First-principles data

Task: estimate the HSE06-D3(BJ) on r2SCAN+rVV10 geometries result for a single HfS2 sheet placed on a single polar sheet of CuGaP2Se6 (√3×√3 on 1×1, rotated 30°, polar layer strained to match, dipole switched from pointing away from HfS2 to pointing toward it) (remark: not checked against measurements).
Answer: shift of the electrostatic potential in the vacuum above relative to that in the vacuum below 0.682 V